Calculated properties

We ran r2SCAN on Ir [#225] ((001)[110] shear loading, all other σij = 0) and found that its small-strain shear modulus is 278 GPa.
When MoSi2 [#139] (C11b structure, (010)[100] shear, all other stress components relaxed) is calculated with r2SCAN, the small-strain shear modulus is 204 GPa.
We ran r2SCAN on LiTaO3 [#161] (LiNbO3-type, (0001)[2-1-10] shear, other stress components relaxed) and found that its small-strain shear modulus is 99 GPa.
When Ru [#194] ((0001)[1-100] shear loading, all other σij = 0) is calculated with r2SCAN, the small-strain shear modulus is 199 GPa.
When TaN [#187] (WC-type, (11-22)[11-2-3] shear, other stress components relaxed) is calculated with r2SCAN, the small-strain shear modulus is 300 GPa.
We ran r2SCAN on Mo [#229] ((112)[11-1] shear loading, all other σij = 0) and found that its small-strain shear modulus is 135 GPa.
We ran r2SCAN on Ag [Fm-3m] (in shear on (110) along [1-10], other stresses relaxed) and found that its small-strain shear modulus is 14.3 GPa.
We ran r2SCAN on Al2O3 [#167] (corundum prototype, shear system (01-12)[0-111], all other strains free to relax) and found that its small-strain shear modulus is 193 GPa.
When ZnO [P63mc] (wurtzite structure, in shear on (10-11) along [-12-10], other stresses relaxed) is calculated with r2SCAN, the small-strain shear modulus is 40 GPa.
When GaAs [#216] ((001)[100] shear loading, all other σij = 0) is calculated with r2SCAN, the small-strain shear modulus is 59 GPa.
We ran r2SCAN on Rh [#225] ((111)[1-10] shear loading, all other σij = 0) and found that its small-strain shear modulus is 144 GPa.
When C [#227] ((110)[001] shear loading, all other σij = 0) is calculated with r2SCAN, the small-strain shear modulus is 591 GPa.
When ZrB2 [P6/mmm] (AlB2-type structure, in shear on (11-22) along [-1-123], other stresses relaxed) is calculated with r2SCAN, the small-strain shear modulus is 188 GPa.
When Pd [Fm-3m] (in shear on (111) along [1-10], other stresses relaxed) is calculated with r2SCAN (remark: a lower, probably false magnetic state was set aside), the small-strain shear modulus is 28.6 GPa.
When Ga2O3 [#12] (β-Ga₂O₃ prototype, setting b < c < a, β = 104°, shear in the (100)[011] slip system, other σij = 0) is calculated with r2SCAN, the small-strain shear modulus is 88 GPa.
We ran r2SCAN on SiC [P63mc] (4H polytype, in shear on (11-22) along [11-2-3], other stresses relaxed) and found that its small-strain shear modulus is 191 GPa.
We ran r2SCAN on RuAl [#221] ((112)[-1-11] shear loading, all other σij = 0) and found that its small-strain shear modulus is 103 GPa.
We ran r2SCAN on W [#229] ((110)[001] shear loading, all other σij = 0) and found that its small-strain shear modulus is 158 GPa.